{"compound": "YSc2In3N6", "space_group": "Cm", "system": "O substituting for N (next to 3 In, 1 Sc and 2 Y), 16.7% O", "method": "LDA", "theoretical largest E_g near the Fermi energy [eV]": 0.657, "theoretical highest occupied to lowest unoccupied eigenvalue gap [eV]": 0.000}
{"compound": "Ca2Cu4GaSi3", "space_group": "P-4m2", "system": "neutral Cu vacancy (site 3 of 3), 30-atom cell, from the pure elements", "method": "r²SCAN", "remark": "doubtful", "formation energy E_f [eV]": 0.94}
{"compound": "Cu2HgSnS3Te", "space_group": "Cm", "system": "P atom occupying a S lattice site (P_S) (site 2 of 2), substitution level 1/12", "method": "r²SCAN", "substitutional energy [eV]": 0.92}
{"compound": "La5Zn4Al(110) surface", "space_group": "P4/mmm", "system": "film thickness 10.4 Å", "method": "r²SCAN", "near-Fermi-level density of states (DOS, window half-width ≈ 0.2 eV) [states/eV per atom]": 0.899}
{"compound": "CaCuZnAl(11-20) surface", "space_group": "R3m", "system": "film thickness 6.4 Å", "method": "PET-OMAD-S (machine-learned potential)", "specific surface energy [J/m²]": 1.06}
{"compound": "Ba2AuN(11-20) surface", "space_group": "R-3m", "system": "film thickness 18.0 Å", "method": "r2SCAN+D4", "theoretical energy band gap [eV]": 0.74}
{"compound": "TaCo2In", "space_group": "Fm-3m", "method": "PBEsol+DMFT", "largest screened d-shell local moment in the paramagnetic phase [μ_B]": 0.565, "largest unscreened (instantaneous) d-shell local moment [μ_B]": 1.483, "quasiparticle mass renormalization": 2.030}
{"compound": "ordered CaMg1.5Zn0.5(10-10) surface", "space_group": "P63/mmc", "system": "film thickness 5.3 Å", "method": "GGA-PBEsol", "WF [eV]": 3.12}